[LC-ωPBE-D3(BJ)/SMD//B3LYP-D4 with no outer waters] the aqueous half-reaction [VOF4(H2O)]⁻ + H⁺ + e⁻ ⇌ [VF4(OH)(H2O)]⁻ (remark: the same calculation in ωB97M-V/SMD missed its lab check; the method's mean absolute error on like measurements is 0.44 V): standard redox potential (vs. SHE) = 0.72 V